DFT results

Compound & Case & Functional & Remark & Mean Li nearest-neighbour bond length [Å] & Displacement of the Li atom from its ideal lattice site [Å] & Average nearest-neighbor distance of the replaced atom in the undoped crystal [Å] \\
\hline
ZnSe (F-43m) with Li on 3.12% of the Zn sites (6.9×10²⁰ cm⁻³) & periodic array of neutral dopants, at the undoped r2SCAN lattice, site symmetry -43m & r2SCAN meta-GGA & not checked against measurements & 2.478 & 0.00 & 2.454 \\